{"compound": "Li3MnFe4O8", "space_group": "P1", "method": "DFT (r2SCAN)", "largest atomic moment [μB]": 3.60, "lead of parallel spins over the best other order [meV per magnetic atom]": -309}
{"compound": "Fe1 Mn1 Ru1 Sb1", "space_group": "F4̄3m", "method": "DFT (r2SCAN)", "shear modulus [GPa]": 77, "Young's modulus [GPa]": 200}
{"compound": "Cl6 K1 V1 W1", "space_group": "R3", "method": "r2SCAN+U+rVV10", "density [g/cm³]": 3.28, "energy above competing phases [meV/atom]": 19}
{"compound": "Ir1 Na2 O6 Ru1", "space_group": "R3", "method": "r2SCAN+rVV10", "remark": "the magnetic order is undecided", "largest atomic moment [μB]": 1.27, "magnetisation [T]": 0.00}
{"compound": "FePO₄ (iron phosphate)", "space_group": "P6₃", "observed": "FePO4 (phase not stated): formation enthalpy -299.6 kcal/mol (298 K)", "method": "r2SCAN+U", "formation energy [eV/atom]": -2.16}
{"compound": "EuHF3", "space_group": "P21/m", "method": "DFT (r2SCAN)", "remark": "the magnetic order is undecided", "largest atomic moment [μB]": 6.80, "magnetisation [T]": 1.37, "lead of parallel spins over the best other order [meV per magnetic atom]": 0.0}
{"compound": "NbNBr", "space_group": "Pmmn", "method": "r2SCAN+rVV10", "volume [Å³/atom]": 19.3}
{"compound": "full-Heusler Co₂HfSi", "method": "DFT (r2SCAN)", "largest atomic moment [μB]": 1.18, "magnetisation [T]": 0.45, "size of the spin polarisation at Fermi level [%]": 100, "lead of parallel spins over the best other order [meV per magnetic atom]": 146}
{"compound": "F1 H2 Nd1", "space_group": "Fm3̄m", "method": "DFT (r2SCAN)", "formation energy [eV/atom]": -1.71}
{"compound": "Fe1 Mo1 Ni6", "space_group": "P6̄m2", "method": "DFT (r2SCAN)", "density [g/cm³]": 9.30, "energy above competing phases [meV/atom]": 75, "cohesive energy [eV/atom]": 4.79, "states at Fermi level [per eV per atom]": 0.69}
{"compound": "Li₂MnSiO₄ (lithium manganese silicate)", "space_group": "I4̄2m", "method": "DFT (r2SCAN)", "largest atomic moment [μB]": 4.02, "magnetisation [T]": 0.00, "lead of parallel spins over the best other order [meV per magnetic atom]": -8}
{"compound": "RbAu (rubidium auride)", "space_group": "Pm3̄m", "method": "r2SCAN+rVV10", "formation energy [eV/atom]": -0.24}
{"compound": "Ca5MnO6", "space_group": "C2/m", "method": "a test of r2SCAN+U's magnetic order (no splitting calculated)", "mean altermagnetic splitting in HSE06 [eV]": 0.000}
{"compound": "B3 P5 W1", "space_group": "P6₃mc", "method": "DFT (r2SCAN)", "formation energy [eV/atom]": -0.43}
{"compound": "Ca2 S5 Y2", "space_group": "Amm2", "method": "r2SCAN+rVV10", "mass that the first step gives off as S [%]": 3.4}
{"compound": "Fe3TiS4", "space_group": "P-43m", "method": "DFT (r2SCAN)", "largest atomic moment [μB]": 3.18, "magnetisation [T]": 0.71, "lead of parallel spins over the best other order [meV per magnetic atom]": 26.8}
{"compound": "Sc1 Si3 Zr2", "space_group": "Cmcm", "method": "DFT (PBE)", "states at Fermi level [per eV per atom]": 0.52}
{"compound": "Hf1 N4 Sn1 Sr2", "space_group": "P2/m", "method": "hybrid DFT (HSE06)", "volume [Å³/atom]": 14.3}
{"compound": "Ag1 Ba2 O6 W1", "space_group": "C2/m", "method": "DFT (r2SCAN)", "volume [Å³/atom]": 14.7}
{"compound": "Ge1 O6 Si2", "space_group": "C2", "method": "DFT (r2SCAN)", "formation energy [eV/atom]": -2.59}
{"compound": "As1 Cu1 In1 O5", "space_group": "C2/c", "method": "DFT (r2SCAN)", "density [g/cm³]": 5.45, "cohesive energy [eV/atom]": 4.26}
{"compound": "Mg3AlBN4", "space_group": "P2/m", "observed": "Mg3AlBN4 (rhombohedral): density 2.53 g/cm³ (directly measured density)", "method": "DFT (PBE)", "density [g/cm³]": 2.56, "energy above competing phases [meV/atom]": 22, "cohesive energy [eV/atom]": 4.89}
{"compound": "Na1 O4 Pb2", "space_group": "Fd3̄m", "method": "DFT (r2SCAN)", "formation energy [eV/atom]": -1.17}
{"compound": "Mn2 S1 Se1", "space_group": "I4̄2d", "method": "hybrid DFT (HSE06)", "computed band gap [eV]": 3.21}
{"compound": "Ba1 Ra1 Se6 Ti2", "space_group": "Pmc2₁", "method": "DFT (r2SCAN)", "formation energy [eV/atom]": -1.75}
{"compound": "Gd2CoMnO6", "space_group": "P21/c", "method": "DFT (PBE)", "density [g/cm³]": 7.68, "energy above competing phases [meV/atom]": 37, "cohesive energy [eV/atom]": 5.93}
{"compound": "La5 Sn3", "space_group": "I4/mcm", "method": "DFT (PBE)", "magnetic moment [μB/atom]": 0.00}
{"compound": "C3O3N3Cl3", "space_group": "R-3c", "method": "r2SCAN+D4", "magnetic moment [μB/atom]": 0.00}
{"compound": "Cr8 Fe3 S16", "space_group": "I4̄2d", "method": "DFT (r2SCAN)", "formation energy [eV/atom]": -0.93}
{"compound": "Cl6 Mn1 Pd1 Tl2", "space_group": "P4/mbm", "method": "r2SCAN+U", "computed band gap [eV]": 1.01}
{"compound": "Ba1 N2 O2 Th2", "space_group": "R3̄m", "method": "hybrid DFT (HSE06)", "computed least direct gap [eV]": 2.88}
{"compound": "Fe2VAl", "space_group": "Cmcm", "method": "DFT (r2SCAN)", "computed least direct gap [eV]": 0.64}